| Compound | Symmetry | System | lab value | Method | Remark | Result |
|---|---|---|---|---|---|---|
| (001)-oriented rutile stannic oxide surface | P4_2/mnm, tetragonal | film 8.1 angstroms in thickness | SnO2 (P42/mnm): ionisation energy 8.6 eV | r2SCAN meta-GGA | - | ionization potential (IP) 6.72 eV |
| zirconium titanium nitride (Zr3TiN4) | P4/mmm, tetragonal | Zr-site Pb (Pb(Zr)) (site 1 of 2), doped at 1 in 12, biaxially strained by +0.75% in the (001) plane | - | r²SCAN+SOC | doubtful: it includes the strain energy of another functional's geometry | substitutional energy 7.41 eV |
| (11-20)-oriented Fe2SeTe surface | P-6m2, hexagonal | film 7.8 angstroms in thickness | - | DFT (PBEsol) | - | average nearest-neighbor distance 2.410 Å; slab thickness d between the centres of the outermost atoms 8.425 Å; minimum interatomic distance 2.341 Å |
| Cu3AgSO | R3m | - | - | r2SCAN meta-GGA | - | hole conductivity effective mass (directional harmonic mean) 0.685 mₑ; GH 9.73 GPa; VRH-averaged elastic modulus E 27.71 GPa; maximum phonon frequency at Γ (simulation cell) 571.1 cm-1; ν (Hill average) 0.424; aggregate compressional wave velocity VP 3.559 km/s |
| platinum palladium silicide (PtPdSi2) | Pmc2_1, orthorhombic | (010) facet, film 18.0 angstroms in thickness | - | PET-OMAD-S (machine-learned potential) | - | E_surf 2.12 J/m^2 |
| Na2In3SnPb2 | Pmmm | - | - | PET-OMat-S (machine-learned potential) | - | formation energy -0.11 eV atom⁻¹ |
| indium gallium aluminum phosphide (InGaAlP3) | Cm, monoclinic | - | - | SevenNet-0+D3(BJ) (machine-learned potential) | - | atomic volume 21.8 Å3/atom |
| zinc-blende tantalum monocarbide | - | - | TaC (NaCl type, Fm-3m): formation enthalpy -34.2 kcal/mol, or -0.742 eV/atom (298 K) | DFT-LDA | doubtful | formation energy -0.03 eV atom⁻¹ |
| aluminum yttrium oxide (AlYO3) | P3m1, trigonal | (11-20) facet, film 9.9 angstroms in thickness | - | DFT-LDA | - | E_surf 0.59 J/m^2 |
| CaSn3Se4 | Pm-3m | - | - | DFT (PBEsol) | - | compression modulus 55 GPa |
| magnesium lead oxide (MgPbO2) | P4mm, tetragonal | - | - | PBE0@PBE | - | calculated E_gap 3.35 eV |
| BaSeS | Cc, monoclinic | - | - | PBE+D3(BJ) | doubtful | hole conductivity effective mass (directional harmonic mean) 1.287 mₑ |
| Zn3STe2 | Cm | (010) surface, 6.3 Å film | - | HSE06@PBE | - | CBM depth below vacuum 3.41 eV |
| Zr2As3Se | P4mm | neutral As-on-Se antisite, 24-atom cell | - | optB88-vdW | - | density of electronic states g(E) within roughly 0.4 eV on either side of the Fermi level 0.247 states/eV per atom |
| Li3SbTe4 | P-43m, cubic | Te-site P (P(Te)), 1/16 substitution | - | DFT (PBE) | - | net μ_spin per cell 0.998 μB; maximum site-projected spin moment 0.256 μB |
| Hf3ZrSe4Te3S | - | sheet | - | DFT (PBE) | doubtful: it includes the strain energy of another functional's geometry | mixing energy relative to isostructural Hf4Se4Te3S and Zr4Se4Te3S sheets -1.881 meV/atom |